Calculated properties

tetragonal ZrCd (P4/nmm) | derived from the RPA on formation and cohesion (on PBEsol's orbitals) | compound E_f per Cd atom (RPA) -0.27 eV